{"compound": "low-temperature orthorhombic La₂NiO₄", "system": "phosphorus atom occupying an oxygen lattice site (P_O) (next to 2 Ni), 12.5% P-doped", "method": "PBEsol+DMFT", "largest lasting moment of a d shell in the paramagnet [μB]": 1.682, "largest instantaneous moment of a d shell [μB]": 1.806}
{"compound": "AuHf₂Ta", "space_group": "P4/mmm, tetragonal", "system": "(110)-oriented surface, t_film = 9.5 Å", "method": "hybrid DFT (HSE06)", "density of states within about 0.2 eV of the Fermi level [states/eV per atom]": 0.469}
{"compound": "In₂LaY₃", "space_group": "Pmc2₁, orthorhombic", "method": "HSE12", "density of states within about 0.4 eV of the Fermi level [states/eV per atom]": 0.720}
{"compound": "Cs₂HgSnTe₄", "space_group": "I4̄2m, tetragonal", "system": "(100)-oriented surface, t_film = 4.5 Å", "method": "hybrid DFT (HSE06)", "mean distance to the nearest neighbour [Å]": 3.049, "distance between the film's outermost nuclei [Å]": 2.852, "shortest distance between two atoms [Å]": 2.772}
{"compound": "TiSe (titanium monoselenide)", "space_group": "P6̄m2, hexagonal", "system": "(112̄0)-oriented surface, t_film = 10.1 Å", "method": "DFT (PBEsol)", "surface energy [J/m²]": 1.53}
{"compound": "BaO₂Rb₂", "space_group": "C2/m, monoclinic", "system": "fluorine atom occupying an oxygen lattice site (F_O), 1 out of 14", "method": "hybrid DFT (HSE06)", "calculated widest gap near the Fermi level [eV]": 0.434}
{"compound": "RbIO₂F₂ (rubidium difluoroiodate)", "space_group": "Pca2₁, orthorhombic", "method": "DFT (PBEsol)", "volume [Å³ per atom]": 18.6}
{"compound": "infinite-layer CaCuO₂", "system": "hafnium atom occupying a calcium lattice site (Hf_Ca), 1 out of 8", "method": "DFT (PBEsol)", "density of states within about 0.4 eV of the Fermi level [states/eV per atom]": 0.162}
{"compound": "AuBi", "space_group": "Fddd, orthorhombic", "system": "(001)-oriented surface, t_film = 11.6 Å", "method": "DFT (r2SCAN)", "mean distance to the nearest neighbour [Å]": 2.856, "distance between the film's outermost nuclei [Å]": 8.854, "shortest distance between two atoms [Å]": 2.817}
{"compound": "GeO₆ScTa", "space_group": "P4₂nm, tetragonal", "method": "GAM", "mean electronic relative permittivity": 4.896, "long-wavelength refractive index (mean over directions)": 2.213, "birefringence (extraordinary less ordinary index)": 0.122}
{"compound": "Se₄Ti₃", "space_group": "P6₃/m, hexagonal", "method": "HSE12", "density of states within about 0.4 eV of the Fermi level [states/eV per atom]": 0.293}
{"compound": "CNb₂Se₂", "system": "nitrogen atom occupying a carbon lattice site (N_C) in a sheet, 1 out of 9", "method": "DFT (PBEsol)", "density of states within about 0.4 eV of the Fermi level [states/eV per atom]": 0.239}